{"compound": "aqueous cleavage of the Si-Si bond of Si(OSiH3)(SiH3)(OH)-SiH3 (a cluster model of silicon with oxygen) by OH⁻", "system": "3 added explicit waters, c(etchant) = 1 mol/L, along the associative path", "method": "LC-ωPBE-D3(BJ)/SMD//B3LYP-D4", "remark": "this method missed its lab check", "Gibbs energy of the product complex relative to the separated reactants (25 °C) [kJ/mol]": -111.7}